Simulation summary

compound; space group; case; theory; remark; result
W2Mo2GeSi7; P4mm; neutral antisite W on the Mo sublattice (next to 1 Ge and 9 Si), 48 atoms/cell; PBEsol; -; density of states within about 0.4 eV of the Fermi level 0.146 states/eV per atom
Sc4BiSe3; Pmmm; neutral antisite Bi on the Se sublattice (site 1 of 2), 32 atoms/cell; HSE06; -; density of states within about 0.4 eV of the Fermi level 0.441 states/eV per atom
IrCoNi2Al4; I4mm; -; PBEsol; -; density of states within about 0.4 eV of the Fermi level 0.507 states/eV per atom
BaNi3Zn2; P6/mmm; neutral vacancy on the Ba sublattice, 36 atoms/cell; HISS; -; density of states within about 0.4 eV of the Fermi level 0.257 states/eV per atom
Ti2MnIr2CuGa2; P-4m2; Sn substituting for Ga, 1 out of 8; HSE12s; -; density of states within about 0.4 eV of the Fermi level 0.261 states/eV per atom
Pd; Fm-3m; -; HSEsol; -; density of states within about 0.4 eV of the Fermi level 1.364 states/eV per atom
Sc5Ge3; Fmmm; neutral H at an interstitial site, 32 atoms/cell; HSE06; -; density of states within about 0.4 eV of the Fermi level 0.699 states/eV per atom
Ta2Co5NiAl4; I4/mmm; -; r2SCAN; -; "density of states within about 0.4 eV of the Fermi level 0.529 states/eV per atom; energy of mixing from TaCo3Al2 and TaNi3Al2 in the P4/mmm structure 2.750 meV/atom"
MgLaCuZn; F-43m; neutral antisite Cu on the Mg sublattice, 32 atoms/cell; r2SCAN+rVV10+SOC; -; density of states within about 0.4 eV of the Fermi level 0.534 states/eV per atom
CaLa2Zn3; P4/mmm; -; vdW-DF3-opt2; -; density of states within about 0.4 eV of the Fermi level 0.840 states/eV per atom
molybdenum mononitride; P63/mmc; Ge substituting for Mo (site 1 of 2), 1 out of 16; r2SCAN; -; density of states within about 0.4 eV of the Fermi level 0.388 states/eV per atom
SnGe4Si; P1; In substituting for Sn (next to 2 Ge and 2 Si), 1 out of 4; r2SCAN+rVV10+SOC; -; density of states within about 0.4 eV of the Fermi level 0.147 states/eV per atom
W3MoGeSi7; Imm2; -; PBEsol; -; density of states within about 0.4 eV of the Fermi level 0.143 states/eV per atom
YbCuSb; P63/mmc; -; BEEF-vdW; doubtful; density of states within about 0.4 eV of the Fermi level 0.096 states/eV per atom
Ca2Pd9Sb4; P-3m1; -; PBEsol; -; density of states within about 0.4 eV of the Fermi level 0.478 states/eV per atom
Ru11Rh3; P3m1; Au substituting for Ru (site 5 of 11), 3.03% Au doping; r2SCAN; -; density of states within about 0.4 eV of the Fermi level 0.928 states/eV per atom
Ta2Mo2S7Te; P3m1; neutral vacancy on the Mo sublattice (site 2 of 2), 36 atoms/cell; SG4; -; density of states within about 0.4 eV of the Fermi level 0.450 states/eV per atom
ScIrRh6; Fm-3m; Zr substituting for Sc, 1 out of 4; PBEsol; -; density of states within about 0.4 eV of the Fermi level 0.910 states/eV per atom
La2Pd3CuAl4; P-4m2; Li substituting for Pd (4-fold site), 1 in 12; AM05; -; density of states within about 0.4 eV of the Fermi level 0.731 states/eV per atom
Ca2MgPd3Sb4; P-4m2; -; r2SCAN+SOC; -; density of states within about 0.4 eV of the Fermi level 0.343 states/eV per atom
Ba2S; P4/nmm; -; SCAN+rVV10; -; density of states within about 0.4 eV of the Fermi level 0.762 states/eV per atom
Mo7Cr; R-3m; Cu substituting for Cr, 1 out of 4; r2SCAN; -; density of states within about 0.4 eV of the Fermi level 0.635 states/eV per atom
Y8Ge3PS4; R-3m; -; r2SCAN+SOC; -; density of states within about 0.4 eV of the Fermi level 0.185 states/eV per atom
Ca2RuIr3Si4; P-4m2; La substituting for Ca, 1 in 8; BEEF-vdW; -; density of states within about 0.4 eV of the Fermi level 0.460 states/eV per atom